DFT results

When Ge₄O₂SeTe (Pm) is calculated with rVV10, the frequency of the highest optical mode at Γ in the computed cell is 517.8 cm-1.

We ran PET-OMat-S (machine-learned potential) on ordered Si₀.₅Sn₀.₅ (P-6m2) and found that its frequency of the highest optical mode at Γ in the computed cell is 418.3 cm-1.

When Ga4AsP3 (P-43m) is calculated with SevenNet-l3i5 (machine-learned potential), the frequency of the highest optical mode at Γ in the computed cell is 321.1 cm-1 and the mixing energy relative to GaAs and GaP in the F-43m structure is -0.270 meV per atom.

We ran DFT (PBE) on Li₂Sb₂SeS₃ (Pm) and found that its frequency of the highest optical mode at Γ in the computed cell is 331.6 cm-1.

When sphalerite (ZnS) is calculated with DFT (PBE), the frequency of the highest optical mode at Γ in the computed cell is 309.6 cm-1.

When 3C-GeC is calculated with DFT (LDA), the frequency of the highest optical mode at Γ in the computed cell is 775.2 cm-1 and the mixing energy relative to C and Ge in the Fd-3m structure is 388.1 meV per atom.

We ran PET-OMat-S (machine-learned potential) on BiSbMnFeO6 (R3) and found that its frequency of the highest optical mode at Γ in the computed cell is 558.8 cm-1.

When ScGaAl₂SiO₈ (Cm) is calculated with SevenNet-0 (machine-learned potential), the frequency of the highest optical mode at Γ in the computed cell is 851.4 cm-1.